First-principles data

According to HSE06+SOC, the interface of CdSSe (93.75% Se) with HgMgSe (43.75% Hg) on a (001) GaSb substrate has a barrier height for electrons going from the first layer to the second layer of 0.047 eV, a barrier height for holes going from the first layer to the second layer of 0.062 eV, a computed bandgap of the first layer of 1.412 eV and a computed bandgap of the second layer of 1.521 eV.